First-principles data

Calculations on CuF6KNa (P312) with DFT (r2SCAN) yield a field gradient Vzz (K) of -1.24 ×10²¹ V/m², a field gradient's asymmetry (K) of 0.10, a quadrupole coupling size (K) of 1.81 MHz, a highest NQR line (K) of 0.906 MHz, a field gradient Vzz (Na) of 1.09 ×10²¹ V/m² and a field gradient's asymmetry (Na) of 0.04. Calculations on Pt5Rh2Ti (Pbam) with DFT (r2SCAN) yield a field gradient Vzz (Ti) of -1.27 ×10²¹ V/m², a field gradient's asymmetry (Ti) of 0.94, a quadrupole coupling size (Ti) of 7.56 MHz, a highest NQR line (Ti) of 1.47 MHz, a field gradient Vzz (Rh) of 2.00 ×10²¹ V/m² and a field gradient's asymmetry (Rh) of 0.71. Calculations on CdHf (P4/nmm) with DFT (r2SCAN) yield a field gradient Vzz (Hf) of -1.95 ×10²¹ V/m², a field gradient's asymmetry (Hf) of 0.00, a quadrupole coupling size (Hf) of 159 MHz, a highest NQR line (Hf) of 34.0 MHz, a field gradient Vzz (Cd) of -6.73 ×10²¹ V/m² and a field gradient's asymmetry (Cd) of 0.00. Calculations on C13H9BrF5N (Pc) with r2SCAN+rVV10 yield a field gradient Vzz (N) of -2.94 ×10²¹ V/m², a field gradient's asymmetry (N) of 0.89, a quadrupole coupling size (N) of 1.45 MHz, a highest NQR line (N) of 1.41 MHz, a field gradient Vzz (Br) of -7.80 ×10²¹ V/m² and a field gradient's asymmetry (Br) of 0.55.